Computed values

At the HSE06 level, a (100) surface slab of Cu1 Pd2 Sc1 (~10 Å slab cut parallel to {110} of the tetragonal parent structure, with Mn occupying the outermost Cu sites) shows a calculated bandgap energy of 0.00 eV.
At the HISS level, the (100) facet of B4 Nb2 Sc1 [Immm] (7.8 Å thick film) shows a calculated bandgap energy of 0.00 eV.
According to PBEsol, the (10-10) facet of Ga1 In2 N3 [P-3m1] (5.5 Å thick film) has a calculated bandgap energy of 0.00 eV.
According to HISS, the (010) facet of Ge1 Pd3 [Pnma] (7.8 Å thick film) has a calculated bandgap energy of 0.00 eV.
According to HSE06, a (100) surface slab of Al2 Hf3 (roughly 11 Å in thickness, outermost Al sites occupied by Ga) has a calculated bandgap energy of 0.00 eV.
According to rev-vdW-DF2, the (10-10) facet of Al1 Sc2 Zn3 [P63/mmc] (4.5 Å thick film) has a calculated bandgap energy of 0.00 eV.
At the r2SCAN level, Al2 Cu3 Pd4 [P-3m1] shows a calculated bandgap energy of 0.00 eV.
At the PBEsol level, the (001) surface of LaPdIn2 [Cmcm] (14.9 Å film) shows a calculated bandgap energy of 0.00 eV.